Computed values

formula, space group, theory, result, observed
Cs₂Cu₇Sb₂, "P321, #150", vdW-DF3-opt2, theoretical density 5.74 g/cm^3; decomposition energy ΔE_d (compound minus competing phases) 151 meV/atom; density of states at the Fermi level 0.48 per eV per atom, -
LiNbO2, P-6m2, r2SCAN, theoretical density 5.69 g/cm^3; decomposition energy ΔE_d (compound minus competing phases) 28 meV/atom; atomisation energy per atom 6.00 eV per atom, -
Gd₂NH₃, "Pn3̄m, #224", r2SCAN, theoretical density 7.11 g/cm^3; decomposition energy ΔE_d (compound minus competing phases) 139 meV/atom; atomisation energy per atom 4.22 eV per atom, -
LiAl₂O₂N, "Cmc2₁, #36", r²SCAN+rVV10, theoretical density 2.94 g/cm^3; decomposition energy ΔE_d (compound minus competing phases) 34 meV/atom; atomisation energy per atom 5.80 eV per atom, -
Sm₃Sc(HO₂)(SeO₄)₄(OH)₃·4H₂O, "P1, #1", r²SCAN+rVV10, theoretical density 4.15 g/cm^3; decomposition energy ΔE_d (compound minus competing phases) 28 meV/atom, -
ordered Sn₀.₈Ge₀.₂O, "P4/n, #85", r2SCAN, theoretical density 6.05 g/cm^3; decomposition energy ΔE_d (compound minus competing phases) 96 meV/atom; atomisation energy per atom 4.38 eV per atom, -
BaV₂WO₆, "Amm2, #38", r2SCAN, theoretical density 6.58 g/cm^3; atomisation energy per atom 6.30 eV per atom, -
Mn₂TiN₃, "I4/mmm, #139", r2SCAN, theoretical density 5.89 g/cm^3; decomposition energy ΔE_d (compound minus competing phases) 24 meV/atom; atomisation energy per atom 5.27 eV per atom; density of states at the Fermi level 0.41 per eV per atom, -
Cu₄S₃, "P2₁2₁2, #18", r2SCAN, theoretical density 5.17 g/cm^3; decomposition energy ΔE_d (compound minus competing phases) -1 meV/atom; atomisation energy per atom 3.77 eV per atom; density of states at the Fermi level 0.75 per eV per atom, -
LuAgTe₂, "P4̄2₁m, #113", r²SCAN+rVV10, theoretical density 7.91 g/cm^3; decomposition energy ΔE_d (compound minus competing phases) 4 meV/atom; atomisation energy per atom 4.16 eV per atom, "LuAgTe2 (trigonal, CuScS2 type, P3m1): density = 8.06 g/cm³ (X-ray)"
BeSiSb₂, "I4̄2d, #122", r2SCAN, theoretical density 4.74 g/cm^3; atomisation energy per atom 3.36 eV per atom, -
Dy(CN₂)F, "Cmcm, #63", r2SCAN, theoretical density 6.30 g/cm^3; decomposition energy ΔE_d (compound minus competing phases) 18 meV/atom, -
CoZn₃, "Pm3̄m, #221", r²SCAN+rVV10, theoretical density 8.46 g/cm^3; decomposition energy ΔE_d (compound minus competing phases) 46 meV/atom; atomisation energy per atom 2.53 eV per atom; density of states at the Fermi level 0.54 per eV per atom, -
ThMg35B72, Amm2, r2SCAN, theoretical density 2.91 g/cm^3; decomposition energy ΔE_d (compound minus competing phases) 91 meV/atom; atomisation energy per atom 4.85 eV per atom; density of states at the Fermi level 0.23 per eV per atom, -
TiNiRh₂, "Cmcm, #63", r2SCAN, theoretical density 9.78 g/cm^3; atomisation energy per atom 5.64 eV per atom; density of states at the Fermi level 0.76 per eV per atom, -
Tl₂In₂SiS₆, "I4/mcm, #140", r²SCAN+rVV10, theoretical density 5.01 g/cm^3; atomisation energy per atom 3.71 eV per atom, -